Calculated properties

compound  system  functional  remark  quadrupole coupling C_Q of ¹⁷O [MHz]  field-gradient asymmetry η
a-InGaZnO4 obtained at a quenching rate of 3 K ps⁻¹  O atom (neighbours Ga at 1.83 Å (which has 4 O), Zn at 1.89 Å (4 O), Ga at 2.00 Å (4 O), In at 2.65 Å (6 O); 2.06 Å from the defect) at an O vacancy (charge +2; the missing O was bonded to 2 Ga and 1 Zn; nearest metals Ga at 1.9 Å, Zn at 1.9 Å, Ga at 2.0 Å, Zn at 3.2 Å and Zn at 3.3 Å)  HSE06 on r2SCAN geometries  such values missed their lab check; a learned potential made the glass  4.83  0.65